With r2SCAN+rVV10, we obtain for the chalcopyrite AgInTe2(001)/cubic InSb(100) heterojunction, fit 2 (remark: not checked against measurements) a band offset VBM(AgInTe2) − VBM(InSb) of -0.02 eV and a band offset CBM(AgInTe2) − CBM(InSb) of 0.49 eV. Calculations on the orthorhombic RuAs2(010)/orthorhombic MgB7(001) heterojunction with r2SCAN+rVV10 with HSE06 band edges yield a band offset VBM(RuAs2) − VBM(MgB7) of 0.10 eV and a band offset CBM(RuAs2) − CBM(MgB7) of -1.06 eV. Calculations on the aragonite-type NdBO3(101)/cubic PbSe(100) heterojunction with r2SCAN+rVV10 with HSE06 band edges (remark: 4f levels left out) yield a band offset VBM(NdBO3) − VBM(PbSe) of -3.05 eV. With r2SCAN+rVV10 with HSE06 band edges, we obtain for the β-Ag2MoO4(110)/tetragonal Ga2AsP(100) [zincblende (110)] heterojunction a band offset VBM(Ag2MoO4) − VBM(Ga2AsP) of -1.74 eV and a band offset CBM(Ag2MoO4) − CBM(Ga2AsP) of -0.01 eV. With r2SCAN+rVV10 with dielectric-dependent hybrid r2SCAN band edges, we obtain for the chalcopyrite ZnSnSb2(110)/zinc-blende ZnTe(110) heterojunction (remark: not checked against measurements) a band offset VBM(ZnSnSb2) − VBM(ZnTe) of 0.95 eV and a band offset CBM(ZnSnSb2) − CBM(ZnTe) of -1.03 eV. Calculations on the trigonal BaZnO2(0001)/orthorhombic ScAlN2(100) [wurtzite (11-20)] heterojunction with r2SCAN+rVV10 with HSE06 band edges yield a band offset VBM(BaZnO2) − VBM(ScAlN2) of -1.30 eV and a band offset CBM(BaZnO2) − CBM(ScAlN2) of -1.53 eV. With r2SCAN+rVV10 with HSE06 band edges, we obtain for the orthorhombic Al4CO4(110)/trigonal CaSb2O6(11-20) heterojunction a band offset VBM(Al4CO4) − VBM(CaSb2O6) of 1.66 eV and a band offset CBM(Al4CO4) − CBM(CaSb2O6) of 2.06 eV. Calculations on the tetragonal SnO2(110)/hexagonal GaN(10-10) heterojunction with r2SCAN+rVV10 with HSE06 band edges yield a band offset VBM(SnO2) − VBM(GaN) of -1.57 eV and a band offset CBM(SnO2) − CBM(GaN) of -1.92 eV. Calculations on the hexagonal LaSeF(0001)/tetragonal Sr4P2O(101) heterojunction with r2SCAN+rVV10 with HSE06 band edges yield a band offset VBM(LaSeF) − VBM(Sr4P2O) of -1.57 eV and a band offset CBM(LaSeF) − CBM(Sr4P2O) of -1.02 eV. With r2SCAN+rVV10 with HSE06 band edges, we obtain for the tetragonal Bi2O2Te(101)/cubic CdF2(111) heterojunction a band offset VBM(Bi2O2Te) − VBM(CdF2) of 4.76 eV. With r2SCAN+rVV10 with HSE06 band edges, we obtain for P63mc CuI(10-10) on Cmcm CaSO4(100) a band offset VBM(CuI) − VBM(CaSO4) of 3.58 eV and a band offset CBM(CuI) − CBM(CaSO4) of -2.05 eV. With r2SCAN+rVV10 with HSE06 band edges, we obtain for Pm-3m SrTiO3(100) on P63/mmc MoS2(0001) a band offset VBM(SrTiO3) − VBM(MoS2) of -1.19 eV and a band offset CBM(SrTiO3) − CBM(MoS2) of 0.70 eV.